DFT results

cubic MnSi in Pm-3m, #221 by PBE => modulus of elasticity in shear 100 GPa, Young modulus 262 GPa
rhombohedral Re2W4C5 in R-3m, #166 by r2SCAN => modulus of elasticity in shear 278 GPa, Young modulus 679 GPa